r²SCAN+rVV10 run on luzonite-type In3GaAs4 [P-43m], (100) surface, ending in half a plane of In over 2 As finished: mean in-plane tensile surface stress = 0.4 N/m
r²SCAN+rVV10 run on Sr₅CaTe₆(131) surface [#12], top layer Sr₅CaTe₆, then Sr₅CaTe₆ finished: surface formation energy = 0.4 J/m²